Bi3O in P63/mcm; GGA-PBEsol; enthalpy of formation: -0.26 eV per atom
C8H8BrNS2 in P21; MACE-MPA-0 (machine-learned potential) (remark: doubtful: it includes the strain energy of another functional's geometry); enthalpy of formation: -0.12 eV per atom